Computed values

* TaN (P-62m), Mg migration by the vacancy mechanism, on Ta's site, paired with a vacancy of Ta, rich limits set by the pure elements or spontaneous vacancies, ignoring other compounds: r2SCAN (remark: this method missed its lab check; may not be converged with the cell's size; diffusion in real samples may be far faster) Ta-rich activation energy for diffusion via equilibrium vacancies 7.22 eV, N-rich activation energy for diffusion via equilibrium vacancies 4.52 eV
* beta-Si3N4, substitutional C impurity at the Si site neighboring a vacancy on the N sublattice (C_Si–V_N), 3-fold Si-coordinated N site, mean distance 1.73 Å, total magnetic moment 0 μB for q = +1 and 1 μB for q = 0: HISS (remark: such values missed their lab check) vertical transition energy for radiative electron capture, initial charge state +1 2.14 eV, vertical defect-to-conduction-band transition energy, initial charge 0 4.36 eV, vertical optical emission energy, defect to valence band, charge 0 before capture 2.26 eV, Franck-Condon photoionization energy for hole release from charge +1 4.48 eV